Simulation summary

Task: estimate the r2SCAN result for a P–H defect pair (P_Ge–H_i) in alpha-quartz GeO2 (remark: the host may rearrange around P_Ge–H_i(0)).
Answer: metastable trap level Et − Ev (+/0) 2.62 eV

Q: What does HSE06 give for a Mg–vacancy defect pair (MgAl–VAl) in rhombohedral perovskite AlLaO3 (remark: a level of Mg_Al–v_Al may be missing)?
A: The metastable trap level Et − Ev (-/2-) is 1.27 eV, the metastable trap depth Ec − Et (-/2-) is 4.19 eV, the metastable trap level Et − Ev (2-/3-) is 1.62 eV, the metastable trap depth Ec − Et (2-/3-) is 3.84 eV, the metastable trap level Et − Ev (3-/4-) is 1.42 eV and the metastable trap depth Ec − Et (3-/4-) is 4.05 eV.

Task: estimate the HSE06 result for a Ca–N defect pair (CaZr–NO) in monoclinic O2Zr (remark: Ca_Zr–N_O(+5) may not be converged).
Answer: metastable trap level Et − Ev (5+/4+) 0.69 eV and metastable trap depth Ec − Et (5+/4+) 4.60 eV

Q: What does r2SCAN give for a Ba–C defect pair (BaHf–CO) in monoclinic HfO2 (remark: the host may rearrange around Ba_Hf–C_O(+4); Ba_Hf–C_O(+4) may not be converged)?
A: The metastable trap level Et − Ev (5+/4+) is -0.56 eV and the metastable trap level Et − Ev (4+/3+) is 2.26 eV.

Task: estimate the HSE06 result for a C–O defect pair (CN–ON) in β-N4Si3 (remark: C_N–O_N(-1) is lower with its parts further apart).
Answer: metastable acceptor ionization energy (0/-) 4.87 eV and metastable trap depth Ec − Et (0/-) 0.90 eV

Q: What does HSE06 give for a Hf–vacancy defect pair (HfAl–VO) in theta-Al2O3 (remark: Hf_Al–v_O(+3) is lower with its parts further apart; Hf_Al–v_O(+2) is lower with its parts further apart)?
A: The metastable trap level Et − Ev (3+/2+) is 2.94 eV and the metastable trap depth Ec − Et (3+/2+) is 3.64 eV.

Task: estimate the HSE06 result for a Ge–vacancy defect pair (GeGa–VO) in monoclinic Ga2O3.
Answer: metastable trap level Et − Ev (2+/+) 1.53 eV, metastable trap depth Ec − Et (2+/+) 2.67 eV, metastable acceptor ionization energy (0/-) 3.72 eV and metastable trap depth Ec − Et (0/-) 0.48 eV

Q: What does HSE06 give for an As–As defect pair (AsC–AsC) in C (space group No. 227) (remark: As_C–As_C(-2) is lower with its parts further apart; As_C–As_C(-1) is lower with its parts further apart)?
A: The metastable trap level Et − Ev (-/2-) is 4.03 eV and the metastable trap depth Ec − Et (-/2-) is 1.27 eV.

Q: What does r2SCAN give for a La–La defect pair (LaZr–LaZr) in zircon-type O4SiZr?
A: The metastable acceptor ionization energy (0/-) is 0.10 eV and the metastable trap level Et − Ev (-/2-) is 0.48 eV.